Simulation summary

Compound  Symmetry  Case  Method  Remark  Result
wurtzite-derived Mg2SbN3  Cmc21  -  DFT (r2SCAN)  -  maximum first-shell N–neighbour separation r_max 2.160 Å
CaZn2P  Cm  -  PET-OMat-S (machine-learned potential)  -  E_form -0.4 eV per atom
monoclinic TiZrZn2N4  P2/m  -  DFT (r2SCAN)  -  electron band mass 0.73 m_e
tetragonal Cu2SrTe2  I4/mmm  -  HSE12s+SOC  doubtful: the cell is unstable against strain in DFT  bulk modulus B0 47 GPa
triclinic HgHCl  P1  -  HSE06+D3(BJ)  -  polycrystalline transverse sound velocity 0.881 km s⁻¹; Debye characteristic temperature from elastic data 103.4 K
trigonal Ge2Si3C3  P3m1  +3% shear, axes [11-20] and [1-100]  hybrid DFT (HSE06)  -  lowest optical-branch frequency at the BZ center (negative for an imaginary mode) 60.24 cm-1
rhombohedral PtNiF6  R-3  under biaxial strain of -1.5% in the (10-10) plane  PBEsol+SOC  -  maximum spin magnetic moment on a single atom 1.618 μB; maximum magnitude of the site-projected orbital moment 0.123 μB
orthorhombic AlZn2LiLa  Imm2  -  DFT (PBEsol)  -  polycrystalline longitudinal sound velocity 4.112 km s⁻¹; polycrystalline transverse sound velocity 2.096 km s⁻¹; Debye characteristic temperature from elastic data 259.4 K